DFT results

When the reaction O-H* + RuCp2 → O-Ru(C5H5)* + CpH (first ligand exchange) on hydroxylated monoclinic HfO2(-111), with 2.3 terminal OH and 2.3 bridging OH per nm² (1.31 nm² cell) is calculated with r2SCAN+rVV10 (remark: the reference surface relaxed to a lower form), the Bader net atomic charge on the reacting O atom, transition state is -1.28 e, the Bader net atomic charge on the reacting H atom, transition state is 0.17 e and the Bader net atomic charge on the reacting Ru atom, transition state is 0.79 e.